Computed values

phonons at Γ and the response to a field (r2SCAN) gives Zn2TeS in I-42d (temperature: 600, bands: hse06, carriers: holes, doping: 19) a static permittivity entered in the AMSET transport calculation of 10.0 and a polar phonon effective energy ħω_eff of 33 meV.

Boltzmann equation in r2SCAN+rVV10 predicts that TlPt2Se3 (thallium platinum selenide) in P-3m1, no. 164 has an off-diagonal share of the lattice thermal conductivity at 300 K from r2SCAN Boltzmann transport of 3.30 %, an anisotropy factor κ_lat(max)/κ_lat(min) at T = 300 K from the BTE with the r2SCAN meta-GGA of 5.74, a worst-direction phonon thermal conductivity kph at 300 K (Boltzmann transport, r2SCAN) of 0.74 W/(m K), a mean relative phonon linewidth at 300 K (BTE, r2SCAN) of 0.90 % and an average lattice thermal conductivity at 300 K from the Boltzmann transport equation with r2SCAN of 3.07 W/(m K).